First-principles data

formula  space group  method  remark  result
ZrZnAl4  Cmmm, orthorhombic  DFT (r2SCAN)  -  states at the Fermi level per eV per atom of its element (Zr 4d) 0.80; states at the Fermi level per eV per atom of its element (Zn 3d) 0.010; states at the Fermi level per eV per atom of its element (Al 3p) 0.24
YbPd5Ga2  I4/mmm  DFT (r2SCAN)  -  volume 15.8 Å³/atom
Pd6AlBi  P4/mmm, tetragonal  DFT (r2SCAN)  -  formation energy -0.44 eV/atom
SrCaPd4Sn2  P-6m2, hexagonal  DFT (r2SCAN)  -  resistivity times mean free path along worst axis 21.6 ×10⁻¹⁶ Ω m²
V3Mn2Al3  Immm, orthorhombic  DFT (r2SCAN)  -  interband ε2 (3 eV) 18; interband ε2 (5 eV) 9.3
MgCdS2  I4_1/amd, tetragonal  DFT (r2SCAN)  -  energy above hull 61 meV/atom; cohesive energy 3.35 eV/atom; density 4.37 g/cm³
zinc-blende MnSe  F-43m  DFT (r2SCAN)  -  mean Bader charge (Mn) 1.13 e; mean Bader charge (Se) -1.13 e
CuInTiSe2S  Cmcm  hybrid DFT (HSE06)  -  computed band gap 0.16 eV
Mg8Pd2Sn  C2/m, monoclinic  DFT (r2SCAN)  -  volume 21.3 Å³/atom
LaRh2B2C  I4/mmm, tetragonal  DFT (r2SCAN)  -  states at the Fermi level per eV per atom of its element (La 5d) 0.25; states at the Fermi level per eV per atom of its element (La 4f) 0.065; states at the Fermi level per eV per atom of its element (Rh 4d) 0.43; states at the Fermi level per eV per atom of its element (B 2p) 0.16; states at the Fermi level per eV per atom of its element (C 2p) 0.33
ScZr3Fe8  R3m, rhombohedral  DFT (r2SCAN)  -  mean Bader charge (Sc) 1.44 e; mean Bader charge (Zr) 1.31 e; mean Bader charge (Fe) -0.67 e
La2Y  R-3m, rhombohedral  DFT (r2SCAN)  -  nearest neighbours (La–Y) 3.70 Å
Ba2FeCmO6  Fm-3m  hybrid DFT (HSE06)  -  computed gap of one spin 3.53 eV
Hf3Fe2Ni  P4/mmm, tetragonal  DFT (r2SCAN)  metallic, and in good metals electrons carry most of the heat  bulk over shear modulus 2.28; longitudinal sound speed 4.43 km/s; transverse sound speed 2.33 km/s; mean sound speed 2.60 km/s; Debye temperature 309 K; minimum lattice thermal conductivity 0.81 W/(m K)
Nb4WMo  Cmmm, orthorhombic  DFT (r2SCAN)  -  computed band gap 0.00 eV
Ca3SiH2  Cmcm, orthorhombic  DFT (r2SCAN)  -  electron effective mass 0.32 m_e